Computed values

formula; case; functional; interatomic distance d(Ga-Br) [Å]
gaseous GaBr; name: gallium monobromide; ωB97X-D3(BJ); 2.354